Task: estimate the ωB97X-D3(BJ) result for gaseous MoF5(NiPr2) (name: (diisopropylamido)pentafluoromolybdenum).
Answer: shortest centre–ligand Mo–F bond distance 1.842 Å, maximum centre-to-ligand Mo–F distance 1.868 Å, Mo–N distance 1.890 Å, smallest F–Mo–F bond angle 86 °, θ_max(F–Mo–F) 176 ° and smallest angle subtended at molybdenum by its fluorine and nitrogen neighbours 88 °

Task: estimate the r²SCAN+rVV10 result for (Ga, Gd)-codoped AlN in the rocksalt structure (16.7% and 16.7% of cation sites, respectively) (fully relaxed Al32Ga8Gd8N48 supercell, one special quasi-random structure).
Answer: mean q_B(Al) 2.51 e, mean q_B(Gd) 1.91 e, mean q_B(Ga) 1.66 e and mean q_B(N) -2.27 e

Task: estimate the PBEsol result for randomly placed W atoms on Ti sites in TiSi2 (Fddd) (11.9 per 100 lattice sites, or 36% of the Ti sites).
Answer: theoretical density 6.23 g cm⁻³ and volume change relative to the perfect crystal with the same number of lattice sites (uncertainty at least 0.5 percentage points) -1.6 %

Task: estimate the r²SCAN on HSE06 geometries result for zirconium substituting for aluminum complexed with lanthanum substituting for aluminum (ZrAl–LaAl) in sapphire (aluminum oxide) (defect charge +2, electron spin 1/2, point symmetry ~C1).
Answer: total net spin on aluminum atoms -0.01 electrons, total net spin on lanthanum atoms 0.04 electrons, total net spin on oxygen atoms 0.98 electrons and total net spin on zirconium atoms 0.00 electrons

Task: estimate the PBEsol on HSE06 geometries result for magnesium substituting for titanium complexed with fluorine substituting for oxygen (MgTi–FO) in anatase titania (charge 0, spin 1/2, about C2v symmetry, nucleus: O with 3 Ti at 1.92 to 2.00 Å, 2.7 Å from the atom with the most spin, mean of 4 alike) (remark: this charge is never the stable one).
Answer: isotropic hyperfine interaction with the oxygen-17 nucleus -7.45 MHz, ¹⁷O dipolar hyperfine coupling T (A∥ = a_iso + 2T) -9.94 MHz, ¹⁷O quadrupole coupling constant -1.08 MHz and spin-up minus spin-down electron count in the atom's Voronoi cell 0.063 electrons

Task: estimate the r2SCAN result for an O atom (bonded to 3 Ga; 3.35 Å from the defect) at interstitial H (charge +1; as a hydroxyl; nearest metals Ga at 2.4 Å, Ga at 2.5 Å, Ga at 2.5 Å, Ga at 2.6 Å and Ga at 3.0 Å) in amorphous Ga2O3 (remark: such values missed their lab check; a learned potential made the glass).
Answer: ¹⁷O NMR quadrupolar coupling parameter C_Q 6.25 MHz and quadrupolar asymmetry parameter η_Q 0.17

Q: What does HSE06 on r²SCAN geometries give for an O atom (of a hydroxyl; neighbours Zn at 1.98 Å (which has 4 O), In at 2.09 Å (5 O), In at 2.52 Å (6 O); H at 0.977 Å; 0.98 Å from the defect) at interstitial H (charge -1; as a hydroxyl; nearest metals In at 2.4 Å, In at 2.5 Å, In at 2.6 Å, Zn at 2.6 Å and In at 2.9 Å) in amorphous In-Zn oxide (In:Zn = 2:1) (remark: such values missed their lab check; a learned potential made the glass; the structure isn't a minimum in HSE06; it may ionize in a larger cell; metals trap two of the electrons, and in HSE06 such forms are almost never as stable as charge +1; includes a lasting rearrangement of the glass)?
A: The ¹⁷O NMR quadrupolar coupling parameter C_Q is -4.79 MHz and the quadrupolar asymmetry parameter η_Q is 0.76.

Task: estimate the r²SCAN+rVV10 on rescaled rev-vdW-DF2 geometries result for H out-diffusion at the Ni/Si-terminated NiSi(010) surface (lattice axes b < a < c, H coverage 10.4 nm⁻² (6 atoms per cell), most weakly bound adatom moved from its most stable site up to 2.15 Å deep to its most stable surface site, other adatoms remaining on the surface) (remark: not checked against measurements).
Answer: overall electronic energy barrier (w/o ZPVE) 0.21 eV

Task: estimate the r2SCAN result for an oxygen interstitial complexed with silicon substituting for indium (O_i–Si_In) in c-indium(III) oxide (charge +2, C1 symmetry, local vibrational mode: the highest of 5, mainly a stretch of O-O) (remark: its lab check passed, but had no case like this).
Answer: ν_harm(¹⁸O) − ν_harm(¹⁶O) for isotopic substitution of the defect O -28.5 cm⁻¹ and harmonic mode shift Δν upon ¹⁸O labeling of one ¹⁶O site 1.37 Å away from the defect O -24.9 cm⁻¹

Q: What does rev-vdW-DF2//r²SCAN+rVV10 give for the reaction O-H* + SiH3(NiPr2) → O-SiH3* + HNiPr2 (first ligand exchange) on Si(111), with one OH on each top Si atom (in-plane supercell area of 1.15 nm²) (remark: not checked against measurements)?
A: The energy change on reactant adsorption (adsorbed minus separated) is -0.55 eV, the reaction energy after byproduct desorption, relative to the separated reactants is -0.72 eV, the relative energy of the adsorbed product state before desorption (separated reactants = 0) is -1.03 eV and the energy of desorption of the volatile reaction product is 0.32 eV.

Task: estimate the transition-state theory on rev-vdW-DF2//r²SCAN+rVV10 result for the etch step (*Ge)3Ge(OH) + H2O(g) + H2O(g) → (*Ge)2Ge(OH)2 + *GeH + H2O(g) (H2O breaking the Ge-Ge back bond, with a second H2O as the proton's relay) on H-terminated Ge(111) (one H per surface Ge atom) (simulation cell of 1.25 nm²) (remark: r2SCAN+rVV10 missed its lab check on barriers).
Answer: log10 k (k in s⁻¹, reaction from the adsorbed state, 25 °C) -28.9, log10 k (k in s⁻¹, reaction from the adsorbed state, 250 °C) -11.8 and log10 k (k in s⁻¹, reaction from the adsorbed state, 600 °C) -2.6

Q: What does r2SCAN give for phosphorus on the indium site complexed with magnesium substituting for indium (PIn–MgIn) in InP (indium(III) phosphide) (charge -1, C1 symmetry, local vibrational mode: the highest of 14 found about its light atoms) (remark: further local modes may be missing)?
A: The fractional contribution of the defect's phosphorus atom to the kinetic energy of the mode is 0.54, the proportion of the vibrational mode's kinetic energy localised on one phosphorus atom 2.23 Å from the defect's phosphorus is 0.30, the proportion of the vibrational mode's kinetic energy localised on one phosphorus atom 2.26 Å from the defect's phosphorus is 0.12 and the angle between ⟨110⟩ and the displacement of the defect P atom is 12 °.

Task: estimate the RPBE result for 5-atom Bi cluster on the Al(111) surface (best structure from the search, no reaction with the substrate) (remark: the same calculation in r2SCAN+rVV10 missed its lab check).
Answer: average adatom–adatom binding energy per atom of the cluster, isolated-adatom reference (positive = attractive) -0.15 eV, energy required to detach a single atom from the cluster onto the bare surface as an isolated adatom -0.10 eV, binding energy per atom relative to free atoms (positive = bound) 2.37 eV and energy required to break up into separate 3- and 2-atom clusters on the surface -0.12 eV

Task: estimate the binary-encounter-Bethe (BEB) theory on G0W0 levels//ωB97X-D3(BJ) result for gaseous TiF4(C2H4) (name: (ethylene)tetrafluorotitanium) (remark: not checked against measurements).
Answer: 12 eV total electron ionisation (EI) cross-section 0.0567 Å², 15 eV total electron ionisation (EI) cross-section 0.417 Å², 20 eV total electron ionisation (EI) cross-section 2.60 Å², 30 eV total electron ionisation (EI) cross-section 6.70 Å², 50 eV total electron ionisation (EI) cross-section 10.8 Å² and 70 eV total electron ionisation (EI) cross-section 12.3 Å²

Q: What does rev-vdW-DF2 give for the reaction SiH3CH3* → SiH2CH3* + H* on Si-terminated tetragonal WSi2(112) precovered with 6.4 Br per nm² (1.24 nm² cell) (remark: this method missed its lab check on clean surfaces' barriers; the layer has a lower arrangement that the search missed; the surface itself rearranges)?
A: The transition-state energy relative to the gas-phase reactant is 0.53 eV.

Q: What does HSE06 on r²SCAN geometries give for an O atom (bonded to 2 In and 1 Ga at 1.82 to 2.26 Å) in a-InGaO (In:Ga = 3:1) (quenched, defect-free, sample ID 6) (remark: such values missed their lab check; a learned potential made the glass)?
A: The ¹⁷O NMR quadrupolar coupling parameter C_Q is 5.16 MHz.

Q: What does DD-r²SCAN give for vanadium substituting for tin in rutile stannic oxide (spin state with total moment 1 μB for defect charge +2 and 0 μB for defect charge +1) (remark: such values missed their lab check)?
A: The 1D effective phonon energy ħΩ, charge +2, +2/+1 CCD is 27 meV, the ΔE_rel at q = +1, initial geometry q = +2 is 1.35 eV, the dimensionless Huang–Rhys coupling constant S for the defect relaxing in charge state +1 from its charge +2 geometry is 44, the 1D effective phonon energy ħΩ, charge +1, +2/+1 CCD is 27 meV and the 0 K emission peak width (FWHM) for capture of a CBM electron by the +2 charge state is 0.50 eV.

Q: What does HSE06 on r²SCAN geometries give for an O atom (bonded to 1 In and 3 Zn; 3.53 Å from the defect) at interstitial H (charge -1; as H on metal; nearest metals Zn at 1.6 Å, In at 1.9 Å, Zn at 2.7 Å, Zn at 3.0 Å and Zn at 3.1 Å) in amorphous In-Zn oxide (In:Zn = 1:3) (remark: such values missed their lab check; a learned potential made the glass; usually not the lowest form at this charge)?
A: The ¹⁷O NMR quadrupolar coupling parameter C_Q is -2.10 MHz.

Task: estimate the binary-encounter-Bethe (BEB) theory on G0W0 levels//ωB97X-D3(BJ) result for gaseous [AlMe2Cl]2 (name: chlorodimethylaluminium dimer) (remark: not checked against measurements).
Answer: 100 eV total electron ionisation (EI) cross-section 24.3 Å², 200 eV total electron ionisation (EI) cross-section 18.6 Å², 500 eV total electron ionisation (EI) cross-section 10.6 Å² and 1000 eV total electron ionisation (EI) cross-section 6.32 Å²

Task: estimate the r²SCAN ΔSCF result for a Ga atom (with a share of the trapped electrons; neighbours O at 1.87, 1.90 and 1.94 Å; nearest metal Ga at 2.44 Å; 1.76 Å from the defect) at an O vacancy (charge 0; the missing O was bonded to 1 In and 2 Ga; nearest metals Ga at 1.7 Å, Ga at 1.8 Å, In at 2.6 Å, In at 3.2 Å and Zn at 3.5 Å) in amorphous 2:3:1 indium-gallium-zinc oxide (remark: not checked against measurements; a learned potential made the glass).
Answer: Ga 2p BE shift vs. mean Ga BE of the defect-free film -0.40 eV

Q: What does rev-vdW-DF2 give for the band of the rock of CH3 bonded to In (the lower in wavenumber of 2 such; 2 modes per cell) at the reacting site after the step Hf-O-H* + InMe3 → Hf-O-InMe2* + CH4 (earlier: HfCl4 binds at O-H and loses Cl as HCl, then H2O replaces the grafted group's Cl with OH, releasing HCl (three times)) on α-cristobalite SiO2(101) with 4.9 single silanols per nm² (1.6 nm² cell) (remark: such values missed their lab check in r2SCAN+rVV10; the product may have lower forms; less sure, as it couples to atoms that were held)?
A: The harmonic band position averaged over modes with intensities as weights is 684 cm⁻¹.

Task: estimate the LAK ΔSCF on r²SCAN geometries result for a Zn atom (neighbours O at 1.94, 1.94, 2.00 and 2.11 Å; nearest metal In at 2.97 Å) in amorphous 4:1:1 indium-gallium-zinc oxide (quenched, defect-free, sample ID 6) (remark: not checked against measurements; a learned potential made the glass).
Answer: Zn 2p BE shift vs. mean Zn BE of the defect-free film 0.13 eV

Q: What does optB88-vdW//rev-vdW-DF2 give for scission of surface-bound SiH(CH3)3 into surface-bound SiH(CH3)2 and CH3 on Mo(110) predosed with I to 5.3 atoms/nm² (in-plane cell area 1.12 nm²) (remark: the same calculation in rev-vdW-DF2 missed its lab check on clean surfaces' barriers; the barrier may be too high, as the path starts above the reactants' lowest state; the layer rearranges into a higher form than its reference, and a lower one may exist; only an estimate, as no saddle converged)?
A: The activation barrier relative to the adsorbed reactant is 1.37 eV, the transition-state energy relative to the gas-phase reactant is 0.92 eV and the transition-state destabilisation relative to the clean surface, both energies referenced to the gas (positive = less stable) is 0.53 eV.

Q: What does r2SCAN give for F at an O vacancy near the interface of SiO2 with the polar faces of 4H-SiC (d = 2.6 Å into a-SiO2 from interface 1, 4H-SiC(0001) Si face / a-SiO2) (remark: one site in one model; the carrier is trapped on other atoms nearby; not checked against measurements)?
A: The binding energy with respect to atomic F (positive = exothermic binding), q = +1 → +1 is 6.43 eV.